PdAgZn6 intermetallic [P-6m2, No. 187]
functional: r²SCAN
nearest neighbours (Zn–Zn): 2.70 Å
nearest neighbours (Pd–Zn): 2.71 Å
nearest neighbours (Ag–Zn): 2.73 Å

Y3PdZn3Ge2 (yttrium palladium zinc germanide) [P-62m, No. 189]
functional: r²SCAN
nearest neighbours (Pd–Zn): 2.67 Å
nearest neighbours (Zn–Ge): 2.72 Å
nearest neighbours (Y–Pd): 2.88 Å